Computed values

Compound, Symmetry, Case, Theory, Result
CuIr, "Pm3̄m, cubic", -, PBEsol, elastic constant C12 263.7 GPa; elastic constant C44 161.2 GPa; largest spin moment on one atom 0.433 μB; Poisson's ratio (Hill average) 0.395
Ta2IrO6, P-3m1, on the lattice of Ru2IrO6, SevenNet-l3i5 (machine-learned potential), shear modulus (Hill average) 74.79 GPa; Young's modulus (Hill average) 209.6 GPa; elastic constant C11 466.6 GPa; elastic constant C12 295.9 GPa; elastic constant C13 327.8 GPa; elastic constant C33 368.3 GPa